formula  symmetry  system  theory  remark  result  expt.
NaNbSeS  #187  -  LDA  doubtful  ε_∞ (isotropic average) 11.67; n_∞ (orientational average) 3.417  -
ordered ZnS0.75Se0.25  #156  (11-20) surface, film 3.8 angstroms in thickness  PET-OMat-S+D3(BJ) (machine-learned potential)  -  surface formation energy 0.51 J m-2  -
Na4Ta3SbO12  #2  -  r²SCAN  -  formation energy referenced to the Pnma phases of NaTaO3 and NaSbO3 -7.611 meV/atom  -
Zr2CO  #166  -  SevenNet-0 (machine-learned potential)  -  compression modulus 197 GPa  -
rock-salt CdO  -  (001) surface, film 9.4 angstroms in thickness  AM05  doubtful  vacuum work function 4.81 eV  -
Pd2Ga  #62  (001) surface, film 3.9 angstroms in thickness  GGA-PBEsol  -  average nearest-neighbor distance ⟨d_NN⟩ 2.504 Å; slab thickness between the outermost nuclei 2.739 Å; minimum distance between any two atoms 2.430 Å  -
TiMoN  #109  (110) surface, film 4.4 angstroms in thickness  r2SCAN+D3(BJ)  -  DOS within ~0.2 eV of E_F 0.871 states/eV per atom  -
BaPbTi2O6  #107  N_O (next to 1 Ti), 1-in-18 replacement  GGA-PBE  -  calculated largest spacing between adjacent energy levels near the Fermi level 1.524 eV; calculated highest occupied to lowest unoccupied eigenvalue gap 0.138 eV  -
IrNiSi2  #25  (110) surface, film 8.9 angstroms in thickness  GGA-PBE  -  vacuum work function 4.93 eV  -
Sn3GeO8  Pmmm  neutral H interstitial, 24-atom cell, from the pure elements  GGA-PBEsol  -  defect formation energy 0.26 eV  -
Nb4InC3  #194  -  GGA-PBE  -  DOS within ~0.4 eV of E_F 0.267 states/eV per atom  -
Ge13Si  R3m  -  SevenNet-l3i5 (machine-learned potential)  -  Hill shear modulus 28.79 GPa; Hill-averaged Young's modulus 75.07 GPa; stiffness matrix element C11 104.2 GPa; stiffness matrix element C12 45.48 GPa; stiffness matrix element C13 42.58 GPa; stiffness matrix element C33 104.2 GPa  -
ordered LiTa0.5Nb0.5O3  #38  -  MACE-MPA-0 (machine-learned potential)  -  compression modulus 64 GPa  -
ordered Ga0.4Al0.6P0.4As0.6  #44  (100) surface, film 6.0 angstroms in thickness  PBE+D3(BJ)  -  electron affinity (EA) 4.94 eV  -
Ge9Si5  #8  -  GGA-PBEsol  -  unit cell dimension a 6.849 Å; b-axis lattice constant 3.954 Å; c-axis length 22.71 Å  -
BN  -  O_N in a sheet, 1-in-16 replacement  GGA-PBEsol  -  net magnetic moment of the simulation cell (spin only) 1 μB; largest single-site spin moment (m_max) 0.033 μB  -
rhombohedral Sb2Te3  #166  V_Sb^{0}, 35-atom host supercell  rev-vdW-DF2  -  calculated largest spacing between adjacent energy levels near the Fermi level 0.243 eV; calculated highest occupied to lowest unoccupied eigenvalue gap 0.000 eV  undoped Sb2Te3 (rhombohedral, R-3m): band gap = 0.3 eV
ordered In0.25Ga0.25Al0.5N  #6  -  GGA-PBE  -  compression modulus 166 GPa  -
Sc2AlInN4  Pmm2  -  PET-OMat-S+D3(BJ) (machine-learned potential)  doubtful: the cell and its end members may not have kept one structure  formation energy referenced to the Pmmn phases of ScInN2 and ScAlN2 65.94 meV/atom  -
RbF  #225  (001) surface, film 16.4 angstroms in thickness  LDA  -  ionization potential 6.07 eV  -
ordered CdS0.5Te0.5  #156  Mn_Cd (next to 3 S and 1 Te), ε_biaxial = +3%, strain plane (0001) in the ordered-cell basis, doping level 1/18  B3LYP  -  calculated largest spacing between adjacent energy levels near the Fermi level 1.472 eV; calculated highest occupied to lowest unoccupied eigenvalue gap 1.472 eV; net magnetic moment of the simulation cell (spin only) 5 μB; largest single-site spin moment (m_max) 4.434 μB  -
Al5Ga3Te2Se3S3  P3m1  -  HSE06@PBE  -  calculated electronic band gap 1.18 eV  -
ScNi2  #227  Ta_Sc, 1-in-8 replacement  r²SCAN  doubtful: it includes the strain energy of another functional's geometry  substitution energy E_sub 1.13 eV  -
body-centered cubic Au  -  (110) surface, film 11.5 angstroms in thickness  LDA  -  DOS within ~0.2 eV of E_F 0.299 states/eV per atom  -
SnGe6C  #156  V_Ge^{0} (site 6 of 6), relative to the pure elements, supercell of 32 atoms  GGA-PBEsol  -  defect formation energy 1.88 eV  -
Cd2Zn8TeS5Se4  Pm  -  Stillinger-Weber (force field)  -  polycrystalline shear wave velocity 2.623 km/s; Debye temperature (elastic) 307.7 K  -
NaAgH2F4  C2/m  (010) surface, 8.8 Å film  LDA  -  electron affinity (EA) 3.57 eV  -
ordered Ta1.5Nb0.5VN3  #143  -  AM05  -  DOS within ~0.4 eV of E_F 0.196 states/eV per atom  -
SnGe2SeTe2  #8  P_Te (site 1 of 2), 1-in-8 replacement  PET-OMat-S (machine-learned potential)  -  substitution energy E_sub 0.61 eV  -
ZnSiN2  #156  Mg_Zn, 1-in-9 replacement  PBE0@PBE  -  calculated largest spacing between adjacent energy levels near the Fermi level 2.863 eV; calculated highest occupied to lowest unoccupied eigenvalue gap 2.863 eV  -
CoS2  #205  -  r²SCAN  -  DOS within ~0.4 eV of E_F 0.338 states/eV per atom; electron spin polarization in an energy window around E_F 87.72 %; largest single-site spin moment (m_max) 0.933 μB  ordered moment = 0.882 μB (pyrite type, single crystal, for Co, 20 K, unpolarised neutron diffraction)
ordered Hf0.75Zr0.25O2  #1  V_Hf^{0} (site 1 of 3), relative to the pure elements, supercell of 24 atoms  LDA  doubtful: it includes the strain energy of another functional's geometry  defect formation energy 17.20 eV  -